MS-PBEl gives a neutral Al monovacancy (V_Al) in cubic AlNiFeTi [#216] (32 atoms per supercell) an average DOS within approximately ±0.4 eV of the Fermi level of 0.453 states/eV per atom, a spin polarization around the Fermi energy of 55.08 %, a net magnetic moment of the simulation cell (spin only) of 4.998 Bohr magnetons and a largest local spin magnetic moment μ_spin of 0.773 Bohr magnetons. OFR2 predicts that Nb5Te4 [I4/m] has an average DOS within approximately ±0.4 eV of the Fermi level of 0.644 states/eV per atom. HSE06 gives a (110)-oriented surface of tetragonal PtTa [#123] (film 17.8 angstroms in thickness) a work function of 4.53 eV. PBE0 gives a substitutional Cr impurity at the Ta site (Cr_Ta) in M-type TaGdO4 [#15] (substitution level 1/4) a calculated E_LUMO − E_HOMO of 3.277 eV, a net magnetic moment of the simulation cell (spin only) of 29 Bohr magnetons and a largest local spin magnetic moment μ_spin of 6.848 Bohr magnetons. r2SCAN predicts that orthorhombic Nb3N [#62] has an average DOS within approximately ±0.4 eV of the Fermi level of 0.475 states/eV per atom. PBEsol gives neutral As on the Ir site (As_Ir) (site 1 of 3) in tetragonal CoIr4La2As3 [#115] (30 atoms per supercell) an average DOS within approximately ±0.4 eV of the Fermi level of 0.565 states/eV per atom, a spin polarization around the Fermi energy of -23.25 %, a net magnetic moment of the simulation cell (spin only) of 5.726 Bohr magnetons and a largest local spin magnetic moment μ_spin of 1.613 Bohr magnetons. HSE06 predicts that a (001)-oriented surface of orthorhombic Ni2CoMo [#63] (film 6.2 angstroms in thickness) has an average DOS within approximately ±0.2 eV of the Fermi level of 0.495 states/eV per atom. When undoped CdTe (cubic, F-43m) is measured, the band gap is 1.45 eV. HSE06 predicts that a substitutional Ca impurity at the Cd site (Ca_Cd) in cinnabar CdTe (substitution level 1/12) has a calculated max. energy gap near EF of 1.066 eV and a calculated E_LUMO − E_HOMO of 1.066 eV. PBEsol+D3 predicts that a (11-20)-oriented surface of trigonal AlInSrGe2 [#156] (film 4.4 angstroms in thickness) (remark: doubtful: it includes the strain energy of another functional's geometry) has a γ_surf of 0.86 J/m2. r2SCAN gives triclinic Sn2Hg2Ag3CuS4Se4 [#1] a formation energy from the elements of -0.30 eV atom⁻¹. r2SCAN predicts that neutral S on the Te site (S_Te) (site 2 of 5) in trigonal Cd5MgSTe5 [#156] (36 atoms per supercell) has an average nearest-neighbor outward relaxation at the defect site of -0.228 angstrom and a maximum host-atom displacement of 0.259 angstrom. r2SCAN predicts that monoclinic ordered In0.25Ga0.75P0.75As0.25 [#6] has a compression modulus of 78 GPa. LDA gives the (010) surface of BaMgO2 [Pnma] (6.9 Å film) (remark: doubtful: it includes the strain energy of another functional's geometry) a γ_surf of 1.11 J/m2. r2SCAN gives a (11-20)-oriented surface of trigonal ordered Cs1.5Rb0.5KSb [#156] (film 12.3 angstroms in thickness) a γ_surf of 0.24 J/m2. PBEsol+SOC gives a substitutional Sc impurity at the U site (Sc_U) in tetragonal UAsSb [#129] (substitution level 1/8) an average DOS within approximately ±0.4 eV of the Fermi level of 1.348 states/eV per atom, a net magnetic moment of the simulation cell (spin only) of 1.808 Bohr magnetons, a largest local spin magnetic moment μ_spin of 1.325 Bohr magnetons and a maximum absolute m_orb over all atomic sites of 2.117 Bohr magnetons. In experiments on MnAlGe (P4/nmm), a = 3.914, c = 5.933 Å (Cu2Sb type). PBEsol predicts that Cu2Sb-type MnAlGe [P4/nmm] has a length of lattice vector a of 3.844 angstrom and a c of 5.839 angstrom. PBEsol predicts that monoclinic La5Si2O12 [#12] has an avg. distance from Si to its 6 NNs of 1.841 angstrom. r2SCAN gives triclinic AuAg3C4N4S4 [#1] a mh* (harmonic average over directions) of 1.251 m0 and an energy relative to the composition-weighted average of AgCNS and AuCNS in their C2/c forms of 2.713 meV per atom. r2SCAN predicts that tetragonal AlRh3La2Si4 [#115] has a length of lattice vector a of 4.193 angstrom and a c of 10.21 angstrom. r2SCAN predicts that Ge substituting for Ga (site 2 of 2) in InGa2Al3Sb6 [Cm] (1 in 6) (remark: doubtful) has an energy of substitution of 1.13 eV. PBEsol predicts that a (10-10)-oriented surface of hexagonal AlCoU [#189] (film 5.6 angstroms in thickness) has a mean nearest-neighbour distance of 2.487 angstrom, a film thickness (nucleus to nucleus) of 4.420 angstrom and a minimum distance between any two atoms of 2.401 angstrom. LDA gives a (11-20)-oriented surface of hexagonal PdMg3 [#194] (film 4.6 angstroms in thickness) (remark: doubtful) an average DOS within approximately ±0.2 eV of the Fermi level of 0.428 states/eV per atom. HSE12+SOC predicts that a thin (010)-oriented layer of AlGa2Mg3 (~7 Å thick ({001} of the parent tetragonal lattice), outermost Mg replaced by Cd) (remark: doubtful) has a work function of 4.12 eV. PBEsol gives a neutral Sr monovacancy (V_Sr) in monoclinic Fe2Sr2LiN3 [#15] (32 atoms per supercell) an average nearest-neighbor outward relaxation at the defect site of 0.140 angstrom and a maximum host-atom displacement of 0.567 angstrom. r2SCAN+D4 predicts that rhombohedral TlNa2SbI6 [#146] has a calculated max. energy gap near EF of 2.120 eV and a calculated E_LUMO − E_HOMO of 2.120 eV. PBEsol predicts that a substitutional Sn impurity at the In site (Sn_In) (next to 2 As and 2 P) in monoclinic ordered InP0.4As0.4Sb0.2 [#8] (substitution level 1/15) has an energy of substitution of 0.88 eV. PBEsol predicts that Ir4Cu [I4/m] has an average DOS within approximately ±0.4 eV of the Fermi level of 0.932 states/eV per atom. SOGGA gives a substitutional Hf impurity at the W site (Hf_W) (site 3 of 3) in rhombohedral W3Ti5C4 [#160] (substitution level 1/12) (remark: doubtful: the average over energy may be far from the value at the Fermi level itself, and can even change the other way) an average DOS within approximately ±0.4 eV of the Fermi level of 0.668 states/eV per atom. HSE06 predicts that an atomically thin sheet of monoclinic MnTiS4 [#10] (2-layer stack) has a largest local spin magnetic moment μ_spin of 3.347 Bohr magnetons. EV93 gives the neutral N self-interstitial (N_i) in rhombohedral HfGe2Si3N8 [#166] (28 atoms per supercell) a net magnetic moment of the simulation cell (spin only) of 1 Bohr magnetons and a largest local spin magnetic moment μ_spin of 0.360 Bohr magnetons. EV93 predicts that monoclinic Ni2Pt [#12] has an average DOS within approximately ±0.2 eV of the Fermi level of 1.422 states/eV per atom, a spin polarization around the Fermi energy of -70.43 % and a largest local spin magnetic moment μ_spin of 0.748 Bohr magnetons. r2SCAN+rVV10 gives the (11-20) surface of Li2ZrF6 [P-31m] (10.0 Å film) (remark: doubtful: the cell isn't fully relaxed) a γ_surf of 0.85 J/m2.